LaFe4P12 (Im-3)
functional: GGA-PBE
length of lattice vector a: 7.826 Å
experiment: a = 7.832 Å (filled skutterudite)

FeO (P42/mmc)
functional: GGA-PBEsol
remark: not the ground state
length of lattice vector a: 2.735 Å
lattice parameter c: 5.198 Å
ρ_calc: 6.137 g/cm³
avg. NN distance rNN: 1.886 Å
minimum atomic pair distance r_min: 1.886 Å
experiment: FeO (Fm-3m): density = 5.99 g/cm³

Ca2ZnP2 (I4/mmm)
functional: GGA-PBEsol
length of lattice vector a: 4.111 Å
lattice parameter c: 14.85 Å

KLiSnN2 (P-4m2)
functional: r²SCAN
length of lattice vector a: 3.701 Å
lattice parameter c: 6.256 Å